Simulation summary

Q: What does r2SCAN-D4//ωB97X-D3(BJ) give for the gas-phase EI fragmentation RuCl(CO) + e⁻ → [Ru(CO)]⁺ + Cl + 2e⁻ (remark: not checked against measurements; a ground state's spin is unsure)?
A: The thermochemical reaction threshold ΔE(0 K) is 11.41 eV.